{"compound": "ScNbS4", "space_group": "P2/m, no. 10", "system": "2D form, 1 ML", "method": "optB88-vdW", "cleavage energy [J/m^2]": 0.5}